| Formula | Space group | Theory | Result |
|---|---|---|---|
| Ir₈AgAu | P2/m | DFT (PBEsol) | computed band gap 0.00 eV |
| Mn₂Co₃Ge | P-3m1 | AM05+SOC | net moment 1.50 μB per atom |